Simulation summary

Ga$_{4}$AlInN$_{6}$ (space group #146), -1% biaxial strain parallel to (11-20) by GFN1-xTB (tight binding) => strain energy per atom 1.532 meV/atom, ⟨σ$_{∥}$⟩ (tension positive) -1.862 GPa
ordered Sn$_{0.2}$Ge$_{0.8}$Se (space group #71) by LDA (remark: doubtful: it includes the strain energy of another functional's geometry) => enthalpy of formation -0.30 eV per atom
ordered ScHf$_{2.5}$Zr$_{0.5}$N$_{4}$ (space group #139), under 2 GPa pressure by r²SCAN => volume per atom 11.4 Å³/atom
AgGe$_{2}$P$_{3}$ (space group #9) by r²SCAN => volume per atom 20.8 Å³/atom
AuZn$_{2}$ (space group #71) by GGA-PBEsol => volume per atom 15.0 Å³/atom
C16H28N2O2Zn (space group C2) by rVV10 => calculated VBM–CBM gap 2.73 eV
K$_{2}$Li$_{2}$TiSe$_{4}$ (space group #21) by SevenNet-l3i5+D3(BJ) (machine-learned potential) => volume per atom 25.3 Å³/atom
MoCo$_{5}$ (space group #65) by GGA-PBEsol => enthalpy of formation 0.03 eV per atom
SeTe (space group C2/m) by HSE06+D3(BJ) => N(E) within ~0.2 eV of E$_{F}$ 0.218 states/eV per atom, average electron speed at the Fermi level 9.418 10⁵ m/s
dicobalt boride (Co$_{2}$B) (space group #140), under 5 GPa pressure by HSE12s (remark: doubtful: the cell isn't fully relaxed) => net spin moment 1.25 Bohr magnetons per atom [expt.: Co2B (I4/mcm) at ambient pressure: saturation moment per atom = 0.507 μB (printed per 3d atom)]
In$_{6}$PAs$_{5}$ (space group #21) by SOGGA11 => Θ$_{D}$ (elastic) 205.9 K
tetragonal URh2Ge2 (space group P4/nmm) by MS-B86bl (remark: not the ground state) => net spin moment 0.42 Bohr magnetons per atom
TiSiSe (space group #129) by PET-OMAD-S (machine-learned potential) => min. optical phonon freq. at Γ (imag. as negative) 131.2 1/cm
Hg2Zn2STe3 (space group Pmmm) by GGA-PBEsol => N(E) within ~0.2 eV of E$_{F}$ 0.341 states/eV per atom
ordered HgBeS$_{1.5}$Te$_{0.5}$ (space group #8) by r²SCAN => median optical transition energy E$_{med}$ 5.301 eV
Sc$_{5}$GaN$_{6}$ (space group #12), +2% biaxial strain parallel to (001) by HSE => calculated VBM–CBM gap 1.40 eV